## CoRh [P4/mmm], superlattice with a 3 + 3 repeat
DFT (PBE) results
calculated density: 10.69 g/cc
mean nearest-neighbour distance: 2.543 Å
a-axis lattice constant: 2.658 Å
lattice constant c: 10.68 Å
average distance between Co and its 12 nearest neighbours: 2.560 Å
average distance between Rh and its 12 nearest neighbours: 2.667 Å

## ordered Hf₀.₅Zr₀.₅S₂ [P3̄m1], superlattice with a 4 + 4 repeat
PBE+D3(BJ) results
calculated density: 5.085 g/cc
mean nearest-neighbour distance: 2.546 Å
a-axis lattice constant: 3.617 Å
lattice constant c: 45.87 Å
average distance between Zr and its 6 nearest neighbours: 2.553 Å
average distance between Hf and its 6 nearest neighbours: 2.540 Å

## Mo6SiGe [F4132], 2 + 2 superlattice
DFT (LDA) results
calculated density: 9.766 g/cc
mean nearest-neighbour distance: 2.503 Å
a-axis lattice constant: 9.726 Å
average distance between Ge and its 12 nearest neighbours: 2.730 Å
average distance between Si and its 12 nearest neighbours: 2.707 Å

## ScInAlGaO₆ [R3], superlattice with a 2 + 2 repeat
DFT (PBE) results
calculated density: 5.421 g/cc
mean nearest-neighbour distance: 1.965 Å
a-axis lattice constant: 5.218 Å
lattice constant c: 27.47 Å
average distance between In and its 6 nearest neighbours: 2.201 Å
average distance between Sc and its 6 nearest neighbours: 2.145 Å

## HfTiCN [P-6m2], 4 + 4 superlattice
DFT (LDA) results
calculated density: 9.942 g/cc
mean nearest-neighbour distance: 2.161 Å
a-axis lattice constant: 3.072 Å
lattice constant c: 20.63 Å
average distance between N and its 6 nearest neighbours: 2.202 Å
average distance between C and its 6 nearest neighbours: 2.186 Å

## W₆ReMo [P2/m], superlattice with a 2 + 2 repeat
DFT (PBEsol) results
calculated density: 18.54 g/cc
mean nearest-neighbour distance: 2.710 Å
a-axis lattice constant: 2.722 Å
unit-cell parameter b: 4.444 Å
lattice constant c: 20.53 Å
interaxial angle β in the conventional cell: 92.53 deg

## ordered Hf₀.₅Ti₀.₅TaNbC₃ [P3m1], superlattice with a 1 + 1 repeat
DFT (PBEsol) results
calculated density: 10.65 g/cc
mean nearest-neighbour distance: 2.213 Å
a-axis lattice constant: 3.147 Å
lattice constant c: 15.39 Å
average distance between Hf and its 6 nearest neighbours: 2.271 Å
average distance between Ti and its 6 nearest neighbours: 2.189 Å

## CdHgS2 [P3m1], 1 + 1 superlattice
DFT (PBE) results
calculated density: 5.916 g/cc
mean nearest-neighbour distance: 2.576 Å
a-axis lattice constant: 4.219 Å
lattice constant c: 6.866 Å
average distance between Cd and its 4 nearest neighbours: 2.572 Å
average distance between Hg and its 4 nearest neighbours: 2.590 Å

## MoWSi2C4 [P3m1], 1 + 1 superlattice
DFT (LDA) results
calculated density: 7.067 g/cc
mean nearest-neighbour distance: 1.914 Å
a-axis lattice constant: 3.069 Å
lattice constant c: 11.06 Å
average distance between Mo and its 4 nearest neighbours: 2.025 Å
average distance between W and its 4 nearest neighbours: 2.025 Å

## ordered ZrS₁.₅Te₀.₅ [C2]
DFT (r2SCAN) results
calculated density: 3.311 g/cc
mean nearest-neighbour distance: 2.469 Å
a-axis lattice constant: 12.43 Å
unit-cell parameter b: 6.015 Å
lattice constant c: 6.149 Å
interaxial angle β in the conventional cell: 117.6 deg

## IrPd [Pmmn], superlattice with a 2 + 2 repeat
DFT (PBEsol) results
calculated density: 17.39 g/cc
mean nearest-neighbour distance: 2.656 Å
a-axis lattice constant: 2.728 Å
unit-cell parameter b: 3.828 Å
lattice constant c: 5.458 Å
average distance between Pd and its 12 nearest neighbours: 2.733 Å

## Fe₆NiPt [P4/mmm], superlattice with a 1 + 1 repeat
DFT (PBEsol) results
calculated density: 10.35 g/cc
mean nearest-neighbour distance: 2.468 Å
a-axis lattice constant: 3.913 Å
lattice constant c: 6.167 Å
average distance between Ni and its 8 nearest neighbours: 2.443 Å
average distance between Pt and its 8 nearest neighbours: 2.540 Å

## PtTeSe [P3m1]
DFT (PBEsol) results
calculated density: 10.18 g/cc
mean nearest-neighbour distance: 2.599 Å
a-axis lattice constant: 3.915 Å
lattice constant c: 4.934 Å
average distance between Pt and its 6 nearest neighbours: 2.611 Å

## Hf₃CN [R32]
DFT (PBEsol) results
calculated density: 13.38 g/cc
mean nearest-neighbour distance: 2.241 Å
a-axis lattice constant: 5.569 Å
lattice constant c: 15.56 Å
average distance between Hf and its 4 nearest neighbours: 2.257 Å

## In₃Ga₃P₂As₂Sb₂ [Pmn2₁], superlattice with a 2 + 2 repeat
DFT (r2SCAN) results
calculated density: 5.255 g/cc
mean nearest-neighbour distance: 2.511 Å
a-axis lattice constant: 4.220 Å
unit-cell parameter b: 8.463 Å
lattice constant c: 17.86 Å
average distance between In and its 4 nearest neighbours: 2.665 Å

## BiScO₃ [R3c]
DFT (PBE) results
calculated density: 7.117 g/cc
mean nearest-neighbour distance: 2.111 Å
a-axis lattice constant: 5.780 Å
lattice constant c: 14.61 Å
average distance between Sc and its 6 nearest neighbours: 2.141 Å